## Ti5Pd3Si8 (Pm), Au substituting for Pd (site 1 of 3), 1 in 6
DFT-PBEsol results
lattice parameter along the a axis: 6.412 Å
lattice parameter b: 3.697 Å
unit-cell parameter c: 9.850 Å
doped-site bond distance d$_{avg}$, averaged over the 7 nearest neighbours: 2.651 Å
relative change in mean atomic volume: 0.945 %